Task: estimate the PBEsol on HSE06 geometries result for a Hg substitutional on Ga in InGaZnO4 (indium gallium zinc oxide) (P2/m) (Ga and Zn ordered in rows, charge 0, spin 1/2, about Cs symmetry, nucleus: In with 6 O at 2.15 to 2.22 Å, 5.67 Å from the atom with the most spin, mean of 2 alike) (remark: the isotropic part lacks core polarization).
Answer: Fermi contact hyperfine parameter a of ¹¹⁵In -21.5 MHz and axial hyperfine parameter b for indium-115 (with A∥ = a + 2b) 0.68 MHz

Task: estimate the r2SCAN on HSE06 geometries result for an In monovacancy in c-diindium trioxide (charge +2, spin 3/2, on the In site with 6 O at a mean 2.19 Å, about C2 symmetry, nucleus: In with 6 O at 2.10 to 2.27 Å, 2.27 Å from the atom with the most spin, mean of 2 alike) (remark: a lower, rearranged state exists; the state is in doubt; the ground state is unsure; the isotropic part lacks core polarization).
Answer: Fermi contact hyperfine parameter a of ¹¹⁵In -42.5 MHz and axial hyperfine parameter b for indium-115 (with A∥ = a + 2b) -0.52 MHz

Q: What does PBEsol on HSE06 geometries give for a P monovacancy in zinc-blende indium monophosphide (charge +2, spin 1/2, about C3v symmetry, nucleus: In with 4 P at 2.55 to 2.59 Å, 3.99 Å from the atom with the most spin, mean of 3 alike) (remark: this charge is never the stable one; the isotropic part lacks core polarization)?
A: The Fermi contact hyperfine parameter a of ¹¹⁵In is 17.4 MHz and the axial hyperfine parameter b for indium-115 (with A∥ = a + 2b) is 1.93 MHz.

Q: What does HSE06 hybrid DFT give for In on Si's site in 4H-SiC (P63mc) (4H polytype, charge 0, spin 1/2, on the hexagonal site of Si, about C1 symmetry, nucleus: In with 4 C at 2.10 to 2.18 Å, part of the defect, 2.18 Å from the atom with the most spin) (remark: the isotropic part lacks core polarization)?
A: The Fermi contact hyperfine parameter a of ¹¹⁵In is -305 MHz and the axial hyperfine parameter b for indium-115 (with A∥ = a + 2b) is 68.8 MHz.